Task: estimate the r2SCAN50 result for CdBeSe2 in P-4m2, no. 115.
Answer: calculated E_gap 4.97 eV

Task: estimate the HSE12 result for PdSrP in I41md, no. 109 (-1.5% uniaxial strain parallel to [100]).
Answer: mean atomic volume 21.4 A^3/atom

Q: What does DFT-PBEsol give for PbSnHf4As6 in I-42m, no. 121?
A: The volumetric mass density is 10.33 g/cc, the average nearest-neighbor distance ⟨d_NN⟩ is 2.751 Å, the a is 5.408 Å, the lattice parameter c is 16.37 Å and the average of the 8 shortest interatomic distances from the Sn site is 2.846 Å.

Q: What does DFT-PBEsol give for CdMgCa2O4 in Cmmm, no. 65?
A: The shear modulus (VRH average) is 77.99 GPa, the E_Hill is 194.5 GPa, the highest Gamma-point phonon wavenumber of the calculated cell is 519.0 cm⁻¹, the E_mix (ref. Mg3CdO4 and Ca3CdO4, both Cmmm) is 39.17 meV atom⁻¹, the polycrystalline Poisson's ratio ν (Hill average) is 0.247 and the longitudinal sound velocity v_l (polycrystalline) is 7.012 km s⁻¹.